Calculated properties

* 4H-SiC (P63mc), Co on Si's site, 4H polytype, charge -2, spin 3/2, on the hexagonal site of Si, about C3v symmetry, nucleus: Co with 4 C at 2.02 to 2.03 Å, part of the defect and with the most spin: HSE06 hybrid DFT (remark: transition-metal guests' couplings missed their lab check; the orbital term is left out, and may be large) principal component of A(⁵⁹Co) with the smallest absolute value -82.2 MHz, ⁵⁹Co principal A value (middle by magnitude) -82.2 MHz, cobalt-59 hyperfine interaction tensor eigenvalue of greatest magnitude -87.0 MHz, cobalt-59 Fermi contact coupling due to core polarisation -197 MHz
* monoclinic InGaZnO$_{4}$ (P2/m, No. 10), cobalt incorporated on the gallium sublattice, Ga and Zn ordered in rows, charge 0, spin 2, about Cs symmetry, nucleus: Co with 5 O at 1.87 to 2.16 Å, part of the defect and with the most spin: HSE06 hybrid DFT (remark: transition-metal guests' couplings missed their lab check; the orbital term is left out, and may be large) principal component of A(⁵⁹Co) with the smallest absolute value -71.1 MHz, ⁵⁹Co principal A value (middle by magnitude) -177 MHz, cobalt-59 hyperfine interaction tensor eigenvalue of greatest magnitude -229 MHz, cobalt-59 Fermi contact coupling due to core polarisation -203 MHz
* diamond cubic Si (Fd$\bar{3}$m, No. 227), cobalt at an interstitial site, charge +1, spin 1, about Td symmetry, nucleus: Co with 10 Si at 2.42 to 2.74 Å, part of the defect and with the most spin: HSE06 hybrid DFT (remark: transition-metal guests' couplings missed their lab check; the orbital term is left out, and may be large) principal component of A(⁵⁹Co) with the smallest absolute value -123 MHz, ⁵⁹Co principal A value (middle by magnitude) -123 MHz, cobalt-59 hyperfine interaction tensor eigenvalue of greatest magnitude -123 MHz, cobalt-59 Fermi contact coupling due to core polarisation -229 MHz